Computed values

Crystal & Space group & Method & Result \\
\hline
trigonal LuSnSbO6 & #149 & r2SCAN & electron effective mass 0.34 m₀ \\
tetragonal RbKLi2S2 & #99 & GAM & average volume per atom 23.5 Å3/atom \\